Computed values

r2SCAN with HSE06 band edges gives an Al substitutional on Ti (Al_Ti) in titanium pyroarsenate [C2/c] (at the chemical potential limit most favorable to the defect) (remark: further charges may be stable) an E_form (EF at midgap) of 0.83 eV.
r2SCAN with HSE06 band edges gives a K substitutional on Ba (K_Ba) in Ba₃Al(BO₃)₃ [R3̄] (at the chemical potential limit most favorable to the defect) (remark: further charges may be stable) an E_form (EF at midgap) of -0.56 eV.
r2SCAN with HSE06 band edges gives a Ca-on-Na antisite defect (Ca_Na) in pectolite (NaCa₂Si₃O₈(OH)) (at the chemical potential limit most favorable to the defect) an E_form (EF at midgap) of 0.79 eV.
r2SCAN+rVV10 with HSE06 band edges gives a Mn substitutional on Zn (Mn_Zn) in silver zinc indium telluride (AgZn₂InTe₄) [I4̄2m] (at the chemical potential limit most favorable to the defect) an E_form (EF at midgap) of 0.05 eV.
r2SCAN with HSE06 band edges gives Co on Ga's site in Ba2InGaO5 [Imma] (in the growth that favours it most) an E_form (EF at midgap) of 0.10 eV.
r2SCAN with HSE06 band edges predicts that a Sb substitutional on Ge (Sb_Ge) in melilite-type Ba₂MgGe₂O₇ (at the chemical potential limit most favorable to the defect) has an E_form (EF at midgap) of 0.99 eV.
r2SCAN with HSE06 band edges gives Cr on In's site in In6WO12 [R-3] (in the growth that favours it most) an E_form (EF at midgap) of 0.54 eV.
r2SCAN with HSE06 band edges predicts that a Bi substitutional on Hf (Bi_Hf) in monoclinic hafnium oxide (at the chemical potential limit most favorable to the defect) (remark: further charges may be stable) has an E_form (EF at midgap) of 0.67 eV.
r2SCAN with HSE06 band edges predicts that a N substitutional on O (N_O) in H-type lanthanum disilicate (2i, frac. coords. 0.3 0.9 0.98, growth conditions minimizing the defect's E_form) has an E_form (EF at midgap) of 0.90 eV.
r2SCAN with HSE06 band edges gives a S substitutional on N (S_N) in calcium titanium nitride (Ca₄TiN₄) [P1̄] (2i, frac. coords. 0.12 0.17 0.57, growth conditions minimizing the defect's E_form) (remark: further charges may be stable) an E_form (EF at midgap) of 0.70 eV.
r2SCAN+rVV10 with HSE06 band edges predicts that interstitial In in AgIn5Se8 [P-42m] (in the growth that favours it most) (remark: further charges may be stable) has an E_form (EF at midgap) of -0.06 eV.
r2SCAN with HSE06 band edges predicts that a Ta substitutional on Nb (Ta_Nb) in Nb₂O₂(Se₂O₅)(SeO₃)₂ [Pc] (lattice site 2a (0.35 0.49 0.89), growth environment most favourable for its incorporation) has an E_form (EF at midgap) of 0.19 eV.